tetragonal Hg₂PoTe in P4/mmm, No. 123, +3% strain along [110], no Poisson relaxation by r²SCAN → average nearest-neighbor distance 3.076 Å, minimum distance from Po to its nearest neighbors 3.076 Å, maximum distance from Po to its first-shell neighbors 3.184 Å
Ce2O2S in P-3m1 by GGA-PBEsol → maximum local spin moment 0.777 μ_B
trigonal W₃Se₂Te₄ in P3m1, No. 156 by r2SCAN+rVV10 → lattice parameter a 3.457 Å, cell length c 21.53 Å, ρ 9.087 g/cc, average nearest-neighbor distance 2.664 Å, minimum distance from Se to its nearest neighbors 2.568 Å, maximum distance from Se to its first-shell neighbors 2.569 Å
monoclinic CaTiP₂O₈ in C2/m, No. 12 by GGA-PBEsol → volume per atom 12.2 Å^3/atom
A15 Zr₃Au, (111) plane strained biaxially by +1.5% by GGA-PBEsol (remark: doubtful) → strain energy 4.641 meV atom⁻¹
orthorhombic MgSiB₄ in Pmmm, No. 47 by HSE → calculated bandgap 0.00 eV
rhombohedral Ta-Cr-Fe compound Ta₂Cr₃Fe in R3̄m, No. 166 by AM05 → net magnetic moment μ 0.33 Bohr magnetons per atom
orthorhombic GeSi₇C₂ in Imm2, No. 44, at 1.5 GPa by HSE12s → volume per atom 15.4 Å^3/atom
tetragonal Cu-Mo-Fe-Pt compound CuMoFe₂Pt₄ in P4/mmm, No. 123, (001) plane strained biaxially by +0.75% by r²SCAN → net magnetic moment μ 0.93 Bohr magnetons per atom
rhombohedral Ta-Mo compound Ta₂Mo₅ in R3̄m, No. 166, (101̄0) plane strained biaxially by -2% by r²SCAN → density of states within about 0.2 eV of the Fermi energy 0.441 states/eV per atom, strain energy 16.63 meV atom⁻¹, mean in-plane stress σ_∥ (positive = tensile) -8.132 GPa
N-Nb2O5 in C2/m, +1.5% biaxial strain in the (100) plane by GGA-PBEsol → electron band mass 0.63 m₀ [measured: unstrained Nb2O5 (phase not stated): electron mass = 3 m_e (density-of-states)]
monoclinic zirconium indium selenide Zr₂InSe₄ in P2/m, No. 10 by r²SCAN → lattice parameter a 6.544 Å, lattice constant b 3.769 Å, cell length c 8.123 Å, ρ 5.085 g/cc, average nearest-neighbor distance 2.779 Å, interaxial angle β in the conventional cell 91.90 deg